Computed values

With DFT (LDA), we obtain for Zr5C3Si2 (#166) an elastic modulus C44 of 140.8 GPa.
With DFT-PBE, we obtain for half-Heusler BiNiSc (#216) (biaxially strained by -0.8% in the (001) plane) (remark: without LO-TO splitting) a highest-frequency Γ mode without LO–TO splitting of 220 cm⁻¹.